- the gas-phase ion-pair formation e⁻ + SnCl2(NMe3) → SnCl2⁻ + NMe3⁺ + e⁻: CCSD(T)//ωB97X-D3(BJ) (remark: not checked against measurements) E_th (thermochemical, 0 K) 7.46 eV
- wurtzite AlN (P63mc), Mg on Al's site next to Mg on Al's site, charge +1, spin 3/2, about C1 symmetry, nucleus: Al with 4 N at 1.87 to 1.90 Å, 3.75 Å from the atom with the most spin: DD-PBE0 on HSE06 geometries ²⁷Al C_Q 4.76 MHz, spin-up minus spin-down electron count in the atom's Voronoi cell -0.004 electrons
- Si–O bond cleavage in Si(OH)2F-OSiH3 (a cluster model of SiO2) by H3PO4 in aqueous solution, 1 further explicit water, etchant at 1 mol/L, associative path: ωB97M-V/C-PCM//B3LYP-D4 (remark: this method missed its lab check; in ωB97M-V/SMD it lies below a neighboring minimum, so is no barrier from that side) ΔG(separated reactants → Si-O cleavage TS3) at 25 °C 49.3 kJ/mol
- polar Pca2_1 ZrO2(001) slab between the (110) faces of two molybdenum electrodes shorted together, 8 cation planes thick, bcc Mo strained to fit the film, abrupt single-domain model, polarization counted from cubic fluorite, with 1 O added for each outermost cation at its top interface, at the top electrode: RPBE on r2SCAN+rVV10 geometries (remark: the same calculation in r2SCAN+rVV10 missed its lab check; includes any change in the interface's bonding) n-type SBH difference between polarization states (away from minus toward the electrode) 0.20 eV
- bare β-Si3N4 (0001) surface, surface Si atom (bonded to 3 N, and to Mo of the adsorbate; 0.1 Å below the adsorbate-free surface's top heavy atom) beside reacted Mo(CO)6 (split into C5MoO5 (on N and Si) and CO (on N and Si)), coverage 0.67 per nm²: HSE06 ΔSCF on r2SCAN+rVV10 geometries (remark: its lab check passed, but had no case like this; the surface is metastable, as it has a lower form; other products may be lower) Si 2p3/2 binding energy (referenced to the vacuum level of the adsorbate-free surface, calibrated to one measured line) 106.32 eV, XPS chemical shift of Si 2p3/2 from the substrate component -0.49 eV
- dissociation of adsorbed NH3 into adsorbed NH2 and H on Rh(211) at an EtCp precoverage of 1.7 nm⁻², 1.78 nm² cell: optB88-vdW//rev-vdW-DF2 (remark: the same calculation in rev-vdW-DF2 missed its lab check on clean surfaces' barriers; the clean surface's cell may differ in width) change in transition-state energy from the clean surface, with both energies relative to the gas 0.32 eV
- In-Ga-Zn oxide (amorphous, 2:1:3 metal atomic ratio), O atom (bonded to 2 In and 1 Ga; 3.78 Å from the defect) at interstitial H (charge +1; as a hydroxyl; nearest metals In at 2.5 Å, Zn at 2.6 Å, In at 2.6 Å, Zn at 2.7 Å and Zn at 2.8 Å): LAK on r2SCAN geometries (remark: such values missed their lab check; a learned potential made the glass) oxygen-17 quadrupolar coupling C_Q 4.91 MHz
- ZrSi2 (zirconium disilicide) (Cmcm, orthorhombic), vacancy-mediated Y diffusion, on Zr's site, paired with a vacancy of Zr, axes c < a < b: optB86b-vdW on r2SCAN geometries (remark: not checked against measurements) solute–vacancy binding energy (positive = attractive) -0.02 eV